According to r²SCAN+rVV10, GaMe3 adsorbed on bare monoclinic ZrO2(001) (molecularly adsorbed at 0.93 per nm²) (remark: the surface is metastable, as it has a lower form) has a net QTAIM charge of the adsorbate of 0.01 e and a vacuum level shift ΔE_vac due to adsorption of -0.23 eV.
According to LAK with a full core hole on r²SCAN geometries, an O atom (neighbours Zn at 1.94 Å (which has 4 O), In at 2.04 Å (5 O), In at 2.05 Å (5 O); 3.08 Å from the defect) at an O vacancy (charge 0; the missing O was bonded to 2 In and 1 Zn; nearest metals Zn at 1.7 Å, In at 1.9 Å, In at 2.1 Å, In at 3.3 Å and Zn at 3.5 Å) in amorphous In-Ga-Zn oxide (In:Ga:Zn = 2:1:3) (1 eV broadening, energy scale calibrated to ZnO's measured peak) (remark: not checked against measurements; a learned potential made the glass; it may ionize in a larger cell) has an O K-edge XAS peak cross-section (1st of 2 peaks) of 0.63 Mb and an oxygen K-edge photoabsorption cross section at peak 2 of 2 of 0.88 Mb.
According to DD-RSH-CAM, Sc on Si's site in Si2CN4 (Aea2) (remark: a charge may not be stable; the carriers may be the host's own; a further charge may be stable; this method missed its lab check) has a lower limit of the stable charge states of -2 e.
According to ωB97M-V//ωB97X-D3(BJ), gaseous Cr(NH2O)(OH)Cl2 has a GS spin multiplicity of 3.
According to rev-vdW-DF2, the band of the rock of CH3 bonded to Si (the highest in wavenumber of 3 such; 3 modes per cell) at the reacting site after the step SiMe3(NMe2) → SiMe3* + NMe2* on clean GaN(10-10) (1.0 nm² supercell) (remark: the product may have lower forms) has an intensity-weighted ⟨ν̃_harm⟩ of 818 cm-1.
At the PBEsol level, Gd-doped antipolar orthorhombic Pbca ZrO2 with 12.5% Gd on the cation sites and 3.12% charge-compensating O vacancies on the O sites (epitaxially strained to the (111) plane of the polar phase at +2% biaxial strain, in its own lowest-energy orientation, single Zr28Gd4O62 SQS) (remark: not checked against measurements) shows a smallest pseudocubic lattice constant of 5.128 angstrom, an intermediate axis length of the pseudocubic unit cell of 5.183 angstrom and a longest pseudocubic lattice parameter of 5.289 angstrom.
According to DD-r²SCAN, the Zr-H pair (Zr_Si–H_i) in α-quartz silica (spin magnetic moments of 1 and 0 μB in charge states 0 and -1, respectively, metastable in charge state 0) (remark: one charge is never the lowest (negative U); such values missed their lab check) has an Eem^vert (e⁻ capture, initial q = 0) of 1.51 eV, a vertical optical transition energy for electron ionization at q = -1 of 7.10 eV, a vertical emission energy for radiative hole capture at charge state -1 of 3.48 eV and a vertical hole photoionization energy of the defect in charge state 0 of 9.07 eV.
According to HSE06 on r²SCAN geometries, Si-doped cubic BN (F-43m) with 1.56% of the B sites substituted (1.3×10²¹ cm⁻³) (periodically repeated neutral dopants, lattice constants fixed at the undoped r2SCAN values, no SOC) (remark: this method missed its lab check) has an εF − εv of 6.101 eV, an electron optical mass of 0.404 mₑ and an intraband plasma frequency of 2.13 eV.
At the PBEsol on HSE06 geometries level, Al on Mg's site next to a vacancy of Mg in MgO (Fm-3m) (charge +1, spin 1, about C2v symmetry, nucleus: O with 6 Mg at 2.08 to 2.16 Å, 2.93 Å from the atom with the most spin, mean of 4 alike) shows a ¹⁷O A_iso of -0.61 MHz, an anisotropic part b of the ¹⁷O hyperfine interaction (A∥ = a_iso + 2b) of -3.14 MHz, a ¹⁷O quadrupole coupling constant of -0.72 MHz and a site spin magnetisation (Voronoi-cell integration) of 0.040 electrons.
At the r²SCAN+rVV10 level, the etch step (*Si)(*SiH)2SiBr + Br(g) → (*SiH)2SiBr2 + *Si• (Br• breaking the Si-Si back bond) on Si(110) with one H bonded to every outermost Si atom (surface unit cell of 1.25 nm²) (remark: without the halogen atom's spin-orbit coupling) shows a ZPE correction to the adsorption energy before reaction of 0.01 eV and a zero-point vibrational energy correction to the reaction energy, separated reactants to product of 0.01 eV.
According to LAK on r²SCAN geometries, an In atom (bonded to 6 O at 2.09 to 2.31 Å) (the lower in coupling of 2 such) in amorphous In-Ga-Zn oxide (In:Ga:Zn = 10:1:1) (defect-free, quenched sample 5) (remark: such values missed their lab check, which had only other elements; a learned potential made the glass) has a ¹¹⁵In quadrupole coupling C_Q (eQV_zz/h) of -170 MHz.
At the G0W0@ωB97X-D3(BJ)//ωB97X-D3(BJ) level, gaseous SbMe2(tBu) (name: (tert-butyl)dimethylantimony) (remark: not checked against measurements) shows a binding energy of occupied level 2, counted from the highest, with levels of like energy grouped of 9.6 eV, a binding energy of occupied level 3, counted from the highest, with levels of like energy grouped of 10.5 eV, a binding energy of occupied level 4, counted from the highest, with levels of like energy grouped of 11.8 eV, a binding energy of occupied level 5, counted from the highest, with levels of like energy grouped of 13.1 eV, a binding energy of occupied level 6, counted from the highest, with levels of like energy grouped of 13.5 eV and a binding energy of occupied level 7, counted from the highest, with levels of like energy grouped of 13.9 eV.
At the rev-vdW-DF2 level, the band of the Ir-O stretch of O bonded to Ir and Mo (mixed with the Mo-Cl stretch of Cl bonded to Ir and Mo; one mode per cell) at the reacting site after the step MoO2Cl2 → MoOCl2* + O* on bare Ir(111) (1.0 nm² cell) (remark: not checked against measurements; the product may have lower forms) shows an infrared intensity per cell for polarization perpendicular to the surface of 0.5 km/mol.
According to DD-r²SCAN, the F-S pair (F_O–S_O) in m-hafnia (lowest-energy configuration for each charge state) (remark: the pair may not be bound; not checked against measurements) has an algebraically smallest eigenvalue of Pij, the elastic dipole tensor, in the +3 charge state with EF at the valence-band edge (positive if the crystal expands) of 4.3 eV, an intermediate principal value of the force dipole tensor (elastic dipole, positive for dilation of the crystal) in the +3 charge state, EF at the valence band top of 13.6 eV and a maximum eigenvalue of the elastic dipole tensor Pij for q = +3 and EF = E_VBM (positive = expansive) of 21.8 eV.
At the r2SCAN level, an In atom (bonded to 6 O; 3.49 Å from the defect) at interstitial H (charge -1; as H on metal; nearest metals Ga at 1.8 Å, In at 1.9 Å, Ga at 2.6 Å, In at 2.8 Å and Zn at 3.5 Å) in non-crystalline InGaZnO4 formed by cooling at 3 kelvin per picosecond (remark: not checked against measurements; a learned potential made the glass; usually not the lowest form at this charge; includes a lasting rearrangement of the glass; without the cell's charged background, about 0.2 eV higher per unit of positive charge; with the core hole its sign may differ) shows an initial-state indium 1s core-electron binding energy minus its mean value in the film without defects of -0.36 eV and a defect-induced initial-state shift in the In 1s binding energy of the same atom of 0.08 eV.
According to PBEsol ΔSCF on HSE06 geometries, a Si atom (bonded to 3 O at 1.61 to 1.62 Å and 1 B at 2.09 Å; bonded to the added B; 0.3 Å into the Si from the interface) at a Si dangling bond (backed by three Si, a model of the Pb1 centre) with B in place of the Si (charge 0; 1.1 Å into the Si from the interface) in a stack of SiO2-covered Si(001) (remark: atoms' shifts narrowly missed their lab check; one small model of the interface; the frozen core made Si's shifts 12% too large in test molecules) has a Si 2p core-level shift relative to the mean binding energy inside defect-free Si of 1.91 eV, an initial-state component of the Si 2p binding-energy shift, referenced to the average peak position inside the pristine silicon of 0.73 eV and a final-state contribution to the Si 2p core-level shift relative to the mean line inside defect-free Si of 1.18 eV.
According to r²SCAN ΔSCF, C on Al's site next to Y on Al's site in α-Al2O3 (R-3c) (charge -1, atom: C with 3 O at 1.47 to 1.52 Å and 1 Al at 2.07 Å, part of the defect) (remark: such values missed their lab check) has an initial-state contribution to the C 1s core-level shift relative to substitutional C on the Al site in charge state +1 of -4.65 eV.
At the RPBE on r²SCAN+rVV10 geometries level, the short-circuited Rh/o-Hf0.5Zr0.5O2/Rh heterostructure (polar Pca2_1 phase, all layers (111)-oriented) (6 cation planes thick, ordered alloy, fcc Rh strained to fit the film, abrupt single-domain model, polarization counted from cubic fluorite, with 1/2 F added for each outermost cation at its top interface, polarized away from the top interface) (remark: not checked against measurements) shows an electric field in the film perpendicular to the interfaces (positive in the polarisation direction) of 0.6 MV/cm.
According to HISS, O vacancy with added Cl near the amorphous La2O3/amorphous SiO2 interface (1.8 Å from interface 1 on the amorphous La2O3 side) (remark: one site in one model; includes a wider rearrangement of the stack; not checked against measurements) has a Cl binding energy with EF at the conduction band edge of a-La2O3 (free-atom reference, positive = bound) of 5.65 eV.
At the HSE06 on r²SCAN geometries level, an In atom (bonded to 6 O; 3.12 Å from the defect) at interstitial H (charge +1; as a hydroxyl; nearest metals In at 2.4 Å, In at 2.6 Å, Ga at 3.0 Å, In at 3.1 Å and In at 3.3 Å) in amorphous phase of In-Ga-Zn-O with 3:2:1 cation stoichiometry (remark: such values missed their lab check, which had only other elements; a learned potential made the glass) shows a ¹¹⁵In quadrupole coupling C_Q (eQV_zz/h) of 159 MHz.
At the r2SCAN level, Cr on the Zn site in B4 zinc oxide (N↑ − N↓ equivalent to 2 μB at q = +2 and 3 μB at q = +1) (remark: from an extrapolated curve; such values missed their lab check) shows a relaxation energy in charge state +1, from the equilibrium geometry of charge state +2 of 0.90 eV and a dimensionless Huang–Rhys coupling constant S for the defect relaxing in charge state +1 from its charge +2 geometry of 22.
According to G0W0@ωB97X-D3(BJ)//ωB97X-D3(BJ), gaseous Co(NMe2) (name: (dimethylamido)cobalt) (remark: not checked against measurements; a ground state's spin is unsure; spin-contaminated) has a binding energy of occupied level 19, counted from the highest, with levels of like energy grouped of 19.5 eV, a binding energy of occupied level 20, counted from the highest, with levels of like energy grouped of 22.3 eV and a binding energy of occupied level 21, counted from the highest, with levels of like energy grouped of 26.6 eV.
At the HSE06 level, interstitial O near the interface of amorphous HfO2 on amorphous In2O3 (2.9 Å into the amorphous In2O3 from interface 2, bonded to 1 Hf + 2 In at charge +1, bonded to 4 In at charge -2) (remark: one site in one model; the defect moves or rebonds away from this site; a charge may be bound only by the small cell; this method missed its lab check) shows a one third of the trace of the 17O hyperfine tensor A, atom with the most spin, charge state +1 of -53.9 MHz.
At the PBEsol level, the band of the Al-Cl stretch of Cl bonded to Al and Rh (one mode per cell) at the reacting site after the step AlCl3 → AlCl2* + Cl* on bare rhodium (111) substrate (1.0 nm² supercell) (remark: not checked against measurements; the product may have lower forms) shows an infrared intensity per cell for polarization perpendicular to the surface of 5.3 km/mol.
At the HSE06 level, near-interface O vacancy in Al2O3/Si(001) (interface 2 between the lower (001) face of Si and amorphous Al2O3, 5.3 Å into the Al2O3, 3 Al nearest neighbours) (remark: one site in one model; one charge is only metastable; includes a wider rearrangement of the stack; not converged with the cell's size; a lower structure may be missing; this method missed its lab check; includes rebonding) shows a ΔQ between the relaxed geometries of charge states +2 and +1 of 9.9 amu^½ Å.
According to HSE06, the Si-vacancy pair (Si_La–V_O) in hexagonal lanthana (P-3m1) (charge +2, spin 1/2, on the O site with 6 La at a mean 2.73 Å, about Cs symmetry, nucleus: La with 6 O at 2.32 to 2.70 Å, 4.14 Å from the atom with the most spin, mean of 2 alike) has a site spin magnetisation (Voronoi-cell integration) of 0.099 electrons, a l = 0 projected spin population in the atom's PAW sphere of 0.002 electrons, a Np↑ − Np↓ in the atom's PAW sphere of 0.007 electrons, an atomic d spin population ρd (PAW sphere) of 0.013 electrons and a f component of the site's PAW-sphere spin magnetisation of 0.005 electrons.
According to LAK on r²SCAN geometries, an O atom (of a hydroxyl; neighbours Ga at 1.89 Å (which has 4 O), In at 2.16 Å (5 O), In at 2.61 Å (6 O); H at 1.040 Å; 1.04 Å from the defect) at interstitial H (charge +1; as a hydroxyl; nearest metals Ga at 2.4 Å, Ga at 2.7 Å, In at 2.8 Å, In at 2.8 Å and In at 2.8 Å) in amorphous In-Ga oxide (In:Ga = 1:1) (remark: such values missed their lab check; a learned potential made the glass) has a ¹⁷O QCC (C_Q) of 3.46 MHz and a ηQ of 0.66.
According to HSE06, Re on the Ga site in luzonite AlGa3As4 (P-43m) (atomically ordered alloy) (remark: a charge may not be stable) has a lower limit of the stable charge states of -1 e.
According to r²SCAN on HSE06 geometries, Y on the Zr site in zircon (ZrSiO4) (charge 0, spin 1/2, about C1 symmetry, nucleus: O with 1 Si at 1.60 Å, 1 Zr at 2.16 Å and 1 Y at 2.37 Å, 2.46 Å from the atom with the most spin) (remark: the defect's images may have set the spin's place) has a ¹⁷O quadrupole coupling constant of 3.42 MHz and a site spin magnetisation (Voronoi-cell integration) of 0.084 electrons.
According to harmonic transition-state theory on RPBE//rev-vdW-DF2, the reaction O3* → O2* + O* on Ru(0001) precovered with 2.0 CH2CHCHCH2 per nm² (1.02 nm² cell) (remark: an adsorbed state may be short-lived; no saddle, as the path falls straight to the products; may be too fast, as any rise to the separated fragments isn't counted; a reactant or product has no intact minimum; further bonds break past the saddle) has a log10(k_rev/s⁻¹) at 300 °C, per site at unit coverages of -10.4.
At the DD-RSH-CAM level, Bi on the Al site in magnesium aluminate spinel (Fd-3m) (remark: spin-orbit coupling matters here, and is left out; a charge may not be stable; the host's gap may be too wide) shows an ε(+2/+1) − Ev of 4.11 eV, an Ec − ε(+2/+1) of 5.13 eV, an ε(+1/0) − Ev of 4.15 eV and a donor ionization energy (+1/0) of 5.09 eV.
According to HSE06 + transition-state theory with a kT/h prefactor, an As dangling bond (backed by two Ga and one As) near the interface of Al2O3 on As-terminated GaAs(001) (1.2 Å into the GaAs from interface 1, the upper As-terminated (001) face of GaAs against Al2O3, total charge 0, reaction: As• + H2O → As-OH + H) (remark: one path at one site in one model; the released atom ends up bonded, not free; not checked against measurements) has a log10 of the ZPE-corrected forward rate constant in s⁻¹ at 125 °C of 2.9, a log10 of the ZPE-corrected forward rate constant in s⁻¹ at 400 °C of 7.2, a base-10 logarithm of the reverse rate constant (s⁻¹) including zero-point energy at 125 °C of 0.8 and a base-10 logarithm of the reverse rate constant (s⁻¹) including zero-point energy at 400 °C of 6.0.